First-principles data

ωB97X-D3(BJ) run on pre-reactive complex in the gas-phase reaction of Si(OCH₃)₃(CH₂CH₂CH₃) with Si(OH)(OSiH₃)₃ to give Si(OH)(OCH₃)₂(CH₂CH₂CH₃) and Si(OCH₃)(OSiH₃)₃, singlet; second reactant: a molecular model of a lone silanol; surface modeled: silica finished: ΔS(298 K, 1 bar) relative to separated reactants = -221.7 J/(mol K), sum of Hirshfeld charges on the atoms of the first reactant = 0.18 e